Computed values

an isolated pair of neutral Be and Nb atoms, lowest electronic state found, spin-unrestricted by scalar-relativistic CCSD(T) (remark: unlike r2SCAN's) -> 2M_S at R = 0.4 Å 1, 2M_S at R = 1.6 Å 1
elementary step CHC* + * → C2* + H* on Ru(0001) by RPBE//rev-vdW-DF2 (remark: not checked against measurements) -> ΔE of reaction with adsorbates at infinite separation 0.55 eV
SiH₃-SiH₃/HF₂⁻ etch reaction (silicon cluster model, Si-Si bond breaking, aqueous), 3 further explicit waters, etchant at 1 mol/L, associative path by r²SCAN-D4/SMD//B3LYP-D4 (remark: this method missed its lab check; no saddle was found, so a constrained structure stands in for it; in ωB97M-V/SMD it lies below a neighboring minimum, so is no barrier from that side) -> Gibbs free energy of TS2 (Si–Si bond cleavage) relative to the separated reactants at 25 °C 92.0 kJ mol⁻¹
the gas-phase dissociative electron attachment e⁻ + TaCl5 → TaCl4 + Cl⁻ by r²SCAN-D4//ωB97X-D3(BJ) (remark: not checked against measurements) -> thermodynamic threshold energy at 0 K 0.20 eV
SiCl2SiCl3 adsorbed on Si-terminated hexagonal MoSi2(10-11) by optB88-vdW//rev-vdW-DF2 (remark: the same calculation in rev-vdW-DF2 missed its lab check) -> formation energy relative to HCl(g), SiH₄(g) and H₂(g) -5.08 eV
amorphous 2:1:1 indium-gallium-zinc oxide, Zn atom (bonded to 4 O; 3.72 Å from the defect) at interstitial H (charge -1; as a hydroxyl; nearest metals Ga at 2.4 Å, Ga at 2.7 Å, In at 2.7 Å, Ga at 2.8 Å and Ga at 3.1 Å) by HSE06 on r²SCAN geometries (remark: such values missed their lab check; a learned potential made the glass; the structure isn't a minimum in HSE06; it may ionize in a larger cell; metals trap two of the electrons, and in HSE06 such forms are almost never as stable as charge +1) -> ⁶⁷Zn quadrupolar coupling constant C_Q -14.8 MHz
β-silicon nitride (space group P6₃/m, No. 176), pair made of aluminum incorporated on the silicon sublattice and the nitrogen vacancy (AlSi–VN), charge +1, spin 1/2, on the N site with 3 Si at a mean 1.73 Å, about Cs symmetry, nucleus: Si with 3 N at 1.69 Å, with the most spin, mean of 2 alike by HSE06 (remark: this charge is never the stable one; the isotropic part lacks core polarization) -> ²⁹Si A-tensor principal component of least magnitude -125 MHz, median-magnitude eigenvalue of A(²⁹Si) -125 MHz, largest-magnitude principal value of the ²⁹Si hyperfine tensor -183 MHz
gaseous cyclo[C(CCH)CHCHCHCHCH], 10 Pa in 100 Pa of N2 by unimolecular rate theory on CCSD(T)//PBE0-D3(BJ) (remark: the same calculation in ωB97M-V missed its lab check on main-group rates; faster routes may be missing) -> log10 of the upper-bound overall first-order rate of one-step unimolecular decomposition in s⁻¹ at 100 °C -48.7, log10 of the upper-bound overall first-order rate of one-step unimolecular decomposition in s⁻¹ at 200 °C -34.7, log10 of the upper-bound overall first-order rate of one-step unimolecular decomposition in s⁻¹ at 300 °C -25.6, log10 of the upper-bound overall first-order rate of one-step unimolecular decomposition in s⁻¹ at 400 °C -19.1
reaction CH4* → CH3* + H* on CsCl-type RuSi(110) by non-spin-polarized r²SCAN+rVV10//rev-vdW-DF2 in VASP (remark: the same calculation in rev-vdW-DF2 missed its lab check; these minima needn't be the lowest) -> forward E_b with the local minimum just ahead of the TS on the path as initial state 1.005 eV, reverse reaction barrier, E_b,rev, from the minimum reached by downhill relaxation from the TS to the product side 0.115 eV
nickel incorporated at one Al lattice site 4.7 Å beneath the Al-terminated (001) surface of CuAl₂ (θ) by rev-vdW-DF2 -> signed vertical distance of Ni above the clean slab's top atoms -4.64 Å, off-site relaxation distance of nickel 0.13 Å, nearest-neighbor Ni–Al distance 2.47 Å, nearest-neighbor Ni–Cu distance 2.62 Å, q_Bader(Ni) -0.68 e, max. host atom displacement 0.22 Å
HfCp(NMe2)3 adsorbed on bare θ-TaN(0001), ending in Ta, coverage 1.12 per nm², intact by r²SCAN+rVV10 (remark: the surface is metastable, as it has a lower form) -> net atoms-in-molecules (Bader) charge on the adsorbate -0.81 e, adsorption-induced work function change -2.11 eV
gas-phase dissociative electron attachment e⁻ + MgCp(SH) → Mg(SH)⁻ + Cp by B2GP-PLYP-D3(BJ)//ωB97X-D3(BJ) (remark: not checked against measurements) -> thermodynamic threshold energy at 0 K 2.24 eV
Cl–Co pair (neutral atoms, isolated), lowest electronic state found, relative to the separate atoms by scalar-relativistic ωB97M-V (remark: not checked against measurements) -> interaction potential at an internuclear distance of 0.5 Å 881.4 eV, interaction potential at an internuclear distance of 0.6 Å 505.0 eV, interaction potential at an internuclear distance of 0.7 Å 278.5 eV, interaction potential at an internuclear distance of 0.8 Å 156.6 eV, interaction potential at an internuclear distance of 0.9 Å 92.93 eV, interaction potential at an internuclear distance of 1 Å 58.40 eV
amorphous La2Si2O7, reaction Si-O + H2O → Si-OH + H-O of one molecule with one Si-O bond, at one 1.62 Å bond picked for a low product, with the attacked Si bonded to 4 O, and the leaving O to 1 Si and 2 La at angles of 100° and 145° to the bond, before the molecule comes by r²SCAN+rVV10 (remark: a learned potential made the glass) -> Bader effective charge of the Si being attacked 3.23 e, Bader charge of the leaving oxygen -1.54 e
the gas-phase dissociative ionization e⁻ + ZnH(SH) → ZnH⁺ + SH + 2 e⁻ by B2GP-PLYP-D3(BJ)//ωB97X-D3(BJ) (remark: not checked against measurements) -> thermodynamic threshold energy at 0 K 11.48 eV
amorphous 2:1:2 indium-gallium-zinc oxide, O atom (bonded to 1 In, 1 Ga and 1 Zn; 3.27 Å from the defect) at an O vacancy (charge +2; the missing O was bonded to 2 Ga and 1 Zn; nearest metals Zn at 2.1 Å, Ga at 2.3 Å, Ga at 2.8 Å, Zn at 3.1 Å and In at 3.1 Å) by HSE06 on r²SCAN geometries (remark: such values missed their lab check; a learned potential made the glass) -> nuclear quadrupole coupling constant C_Q of ¹⁷O 4.22 MHz
the reaction Ta(C2H5)F4* → TaF4* + C2H5* on Al-terminated Al3Ta(110) by RPBE//rev-vdW-DF2 (remark: the saddle has no imaginary mode on a rigid slab; the saddle is mainly another motion than the bond's breaking) -> activation energy from the adsorbed reactant 0.29 eV
ZrC (space group Fm-3m), slip by 1/6[-1-12] on (111) by PBEsol on r²SCAN geometries (remark: not checked against measurements) -> GSFE at full slip (normal relaxation only) 2788 mJ/m²
Al₅Mo (space group R-3c, No. 167), 0.2 at.% excess Al by PBEsol + dilute-defect thermodynamics (remark: the same calculation in r2SCAN missed its lab check on diffusion in compounds) -> effective E_a of diffusion by the Al vacancy mechanism at 300 °C, basal plane, sum of formation and migration energies 1.52 eV, Arrhenius activation energy of D_⊥c for the Al antisite-vacancy pair at 300 °C, including defect formation and migration 4.11 eV, Arrhenius activation energy of D_⊥c for the Mo antisite-vacancy pair at 300 °C, including defect formation and migration 5.75 eV, effective activation energy for Al interstitial-mediated diffusion in the basal plane at 300 °C (formation + migration) 4.59 eV
gas-phase reaction SiMe3Br → SiMe2Br + Me by a collision-limit estimate on r²SCAN-D4//PBE0-D3(BJ) (remark: not checked against measurements) -> common logarithm of an upper bound on the high-pressure-limit rate constant in s⁻¹ at 200 °C -20.1, common logarithm of an upper bound on the high-pressure-limit rate constant in s⁻¹ at 300 °C -13.3, common logarithm of an upper bound on the high-pressure-limit rate constant in s⁻¹ at 400 °C -8.5
gas-phase silylation Ni(CH2CHCH2)Cp + SiH4 → Ni(SiH3)Cp + CH3CHCH2 by PBE0-D3(BJ)//ωB97X-D3(BJ) (remark: not checked against measurements) -> ΔH‡(298 K) relative to separated reactants on the triplet surface 92.5 kJ mol⁻¹
gas-phase electron–OsF₄ collision process yielding the OsF₃⁺ fragment ion, a neutral F atom and 2 free electrons by B2GP-PLYP-D3(BJ)//ωB97X-D3(BJ) (remark: not checked against measurements; a ground state's spin is unsure) -> thermodynamic threshold energy at 0 K 13.90 eV
gas-phase dissociation BBr3(py)⁺ → BBr2(py)⁺ + Br, py: pyridine by ωB97M-V//ωB97X-D3(BJ) (remark: not checked against measurements) -> dissociation energy D_0 0.29 eV
amorphous indium-zinc oxide (1:1 In:Zn), Zn atom (neighbours O at 1.91, 1.93 and 2.04 Å; H at 1.70 Å; nearest metal Zn at 2.97 Å; 1.7 Å from the defect) at an O vacancy holding two H (charge +2; as one H on metal and a hydroxyl; the missing O was bonded to 3 In and 1 Zn; nearest metals Zn at 1.9 Å, In at 2.2 Å, In at 2.2 Å, In at 2.7 Å and Zn at 3.3 Å) by r²SCAN (remark: such values missed their lab check; a learned potential made the glass; the structure isn't a minimum in HSE06) -> ⁶⁷Zn quadrupolar coupling constant C_Q 18.6 MHz, asymmetry parameter η of the electric field gradient tensor 0.28